Within HSE06, Ti4NbVSi4 (space group P4/m) is found to have a polycrystalline P-wave velocity of 7.972 km/s, a transverse elastic wave velocity in the polycrystal of 4.676 km/s and a Debye temperature from elastic wave velocities of 629.5 K. Zn2Au2Cs2Te3Se (space group Cm, no. 8) was studied in PBEsol, where its polycrystalline P-wave velocity equals 2.058 km/s, its transverse elastic wave velocity in the polycrystal equals 0.989 km/s and its Debye temperature from elastic wave velocities equals 104.1 K. Within PBEsol, Ga2Pt4Ca3Sr (space group C2, no. 5) is found to have a polycrystalline P-wave velocity of 3.912 km/s, a transverse elastic wave velocity in the polycrystal of 2.058 km/s and a Debye temperature from elastic wave velocities of 247.2 K. Within r2SCAN, RbVSe2 (space group I-4m2) is found to have a polycrystalline P-wave velocity of 3.562 km/s, a transverse elastic wave velocity in the polycrystal of 1.925 km/s and a Debye temperature from elastic wave velocities of 209.2 K.